DFT results

bare NiO(100), 1.38 nm² cell
functional: HSE06//r2SCAN+rVV10
VBM position of the slab on the absolute vacuum scale: -5.60 eV
LUMO level of the slab relative to vacuum: -2.01 eV